{"compound": "Cu2Al3", "space_group": "P-3m1", "system": "free-standing 2 nm thick (0001) film, 20 atomic layers, both faces Al-terminated and cut 0.95 Å above the next Cu layer, 300 K, current along [1-100]", "method": "RPBE on rescaled r2SCAN geometries", "remark": "not checked against measurements; run without spin, though it may be magnetic", "ballistic conductance per width (Fermi level shifted by -0.2 eV) [G₀/nm]": 16.1, "ballistic conductance per width (Fermi level shifted by -0.1 eV) [G₀/nm]": 15.5, "ballistic conductance per width (Fermi level shifted by +0.1 eV) [G₀/nm]": 15.8, "ballistic conductance per width (Fermi level shifted by +0.2 eV) [G₀/nm]": 16.0}